Calculated properties

We ran PBE+D3(BJ) on Ge3S4Se2 [P-3m1] (remark: without LO-TO splitting) and found that its highest phonon wavenumber at q = 0 (without LO–TO splitting) is 388 cm⁻¹.